Computed values

* pristine tetragonal W2N (001), isostructural with β-Mo2N, ordered monolayer of the amine C18H39N (R-NH2 → RNH2*, R = octadecyl), molecules packed at 5.46 per nm², 1 to a cell: rev-vdW-DF2 (remark: this kind of calculation missed its lab check) SAM thickness (uncoated surface's top atom to molecules' top atom, H atoms excluded) 23.2 angstrom
* pristine Ni(111), ordered monolayer of the thiol C12H26S (R-SH → RS* + ½ H2, R = dodecyl), molecules packed at 3.85 per nm², 1 to a cell: rev-vdW-DF2 (remark: this kind of calculation missed its lab check) SAM thickness (uncoated surface's top atom to molecules' top atom, H atoms excluded) 12.2 angstrom
* bare monoclinic ZrO2(-111), ordered monolayer of the sulfonic acid C10H5F17O3S (R-SO3H → RSO3* + H*, R = 1H,1H,2H,2H-perfluorodecyl, H* on a surface anion), 3.38 molecules per nm², 3 per cell: rev-vdW-DF2 (remark: this kind of calculation missed its lab check) SAM thickness (uncoated surface's top atom to molecules' top atom, H atoms excluded) 13.6 angstrom
* uncovered (10-10) surface of hexagonal wurtzite-type ZnO, ordered monolayer of C6H6O (R-OH → RO* + H*, R = phenyl, H* on a surface anion), molecules packed at 2.98 per nm², 1 to a cell: rev-vdW-DF2 (remark: this kind of calculation missed its lab check) SAM thickness (uncoated surface's top atom to molecules' top atom, H atoms excluded) 3.4 angstrom
* pristine Au(111), ordered monolayer of the alkyne C8H6 (R-C≡CH → RCC* + ½ H2, R = phenyl), molecules packed at 3.92 per nm², 2 to a cell: rev-vdW-DF2 (remark: this kind of calculation missed its lab check; without the herringbone reconstruction) SAM thickness (uncoated surface's top atom to molecules' top atom, H atoms excluded) 5.9 angstrom
* bare rutile GeO2(110), ordered monolayer of the alcohol C10H5F17O (R-OH → RO* + H*, R = 1H,1H,2H,2H-perfluorodecyl, H* on a surface anion), molecules packed at 2.8 per nm², 1 to a cell: rev-vdW-DF2 (remark: this kind of calculation missed its lab check; sensitive to the slab's thickness) SAM thickness (uncoated surface's top atom to molecules' top atom, H atoms excluded) 10.6 angstrom
* pristine AlN(10-10), ordered monolayer of the amine C18H39N (R-NH2 → RNH2*, R = octadecyl), molecules packed at 3.24 per nm², 1 to a cell: rev-vdW-DF2 (remark: this kind of calculation missed its lab check; protons moved, so the layer isn't quite the equation's product) SAM thickness (uncoated surface's top atom to molecules' top atom, H atoms excluded) 15.2 angstrom
* bare CoSi2(111), ending in a Si-Co-Si trilayer, ordered monolayer of the amine C10H6F17N (R-NH2 → RNH2*, R = 1H,1H,2H,2H-perfluorodecyl), molecules packed at 3.28 per nm², 2 to a cell: rev-vdW-DF2 (remark: this kind of calculation missed its lab check) SAM thickness (uncoated surface's top atom to molecules' top atom, H atoms excluded) 13.0 angstrom
* pristine MgO(100), ordered monolayer of the amine C4H11N (R-NH2 → RNH2*, R = butyl), molecules packed at 4.55 per nm², 2 to a cell: rev-vdW-DF2 (remark: this kind of calculation missed its lab check) SAM thickness (uncoated surface's top atom to molecules' top atom, H atoms excluded) 6.2 angstrom
* bare TiC(100), ordered monolayer of the phosphonic acid C6H7O3P (R-PO(OH)2 → RPO3H* + ½ H2, R = phenyl), 3.57 molecules per nm², 1 per cell: rev-vdW-DF2 (remark: this kind of calculation missed its lab check) SAM thickness (uncoated surface's top atom to molecules' top atom, H atoms excluded) 6.7 angstrom
* bare rutile SnO2(110), ordered monolayer of the alcohol C18H38O (R-OH → RO* + H*, R = octadecyl, H* on a surface anion), molecules packed at 4.66 per nm², 2 to a cell: rev-vdW-DF2 (remark: this kind of calculation missed its lab check; sensitive to the slab's thickness; protons moved, so the layer isn't quite the equation's product) SAM thickness (uncoated surface's top atom to molecules' top atom, H atoms excluded) 19.1 angstrom
* bare Rh(111), ordered monolayer of the carboxylic acid C8H8O2 (R-COOH → RCOO* + ½ H2, R = benzyl), 4.02 molecules per nm², 2 per cell: rev-vdW-DF2 (remark: this kind of calculation missed its lab check) SAM thickness (uncoated surface's top atom to molecules' top atom, H atoms excluded) 6.7 angstrom